Calculated properties

DFT (r2SCAN) run on Pd2Si [P-62m], free-standing 1.68 nm thick (10-10) film, 21 atomic layers, both faces Pd-terminated and cut 0.34 Å above the next Si layer finished: relaxed interlayer spacing (layers 1 and 2 from the top) = 0.261 Å, relaxed interlayer spacing (layers 2 and 3 from the top) = 0.197 Å, relaxed interlayer spacing (layers 3 and 4 from the top) = 1.537 Å
DFT (r2SCAN) run on NbAs (niobium arsenide) [I4_1md], self-supporting film (orientation (112), thickness 0.68 nm), 6 atomic planes, different top and bottom terminations (top: Nb), ordered array of 3.2 N adatoms per nm² on the upper surface (remark: magnetic here, unlike the bulk, perhaps spuriously) finished: relaxed interlayer spacing (layers 1 and 2 from the top) = 0.390 Å, relaxed interlayer spacing (layers 2 and 3 from the top) = 1.976 Å, relaxed interlayer spacing (layers 3 and 4 from the top) = 0.320 Å